First-principles data

According to GGA-PBEsol, an ordered Ga0.5Al0.5P0.75As0.25(010) slab (Cm, No. 8) (thickness t = 7.9 Å) has a valence band maximum below the vacuum level of 5.4 eV.

According to r²SCAN, AlB2-type TaB2 (P6/mmm) has a lattice parameter a of 3.090 Å and a c of 3.316 Å. In experiments on TaB2 (P6/mmm), a = 3.08, c = 3.27 Å (AlB2 type).

According to GGA-PBEsol, a neutral Bi vacancy (V(Bi)) in lithium bismuthate (LiBiO3) (R-3, No. 148) (supercell of 40 atoms) has a total magnetic moment per cell of 5 μB and a maximum site-projected spin moment of 0.606 μB.

According to SevenNet-l3i5 (machine-learned potential), Co2FeMnP2 (Pmn2_1, No. 31) has a bulk modulus B0 of 133 GPa.